Simulation summary

DFT-PBEsol predicts that WMo3 in P2/m ((001) in-plane biaxial strain of +1.5%) has a density of states within about 0.2 eV of the Fermi energy of 0.588 states/eV per atom, an E_strain of 9.791 meV/atom and an average in-plane stress (tensile positive) of 6.878 GPa. DFT-PBEsol predicts that Rb2GeSe3 in C2/m ((001) in-plane biaxial strain of -1.5%) has a calculated band gap of 1.38 eV. DFT-PBE gives RbCuCrN2 in P-4m2 a density of states within about 0.2 eV of the Fermi energy of 0.330 states/eV per atom, a spin polarization P close to the Fermi level of 76.35 % and a largest atomic spin magnetic moment of 2.056 μ_B. DFT-PBEsol gives Cs2SrV4O12 in P4/mmm (-1.5% uniaxial strain along [001]) an average electron effective mass of 2.18 m₀.